First-principles data

rev-vdW-DF2 gives the elementary step Ta(C2H4)Br4* + * → TaBr4* + C2H4* on Al-terminated Al3Ta(110) a Ta-C distance in the transition state (breaking bond) of 2.56 Å, a magnitude of the transition state's imaginary frequency (rigid slab) of 127 cm-1, a net Bader charge on the adsorbate in the transition state of -1.61 e and a zero-point correction to the forward barrier of 0.03 eV.